Calculated properties

When NpI3Cl (space group Cmcm, orthorhombic) is calculated with r²SCAN+rVV10, the formation energy is -1.34 eV per atom.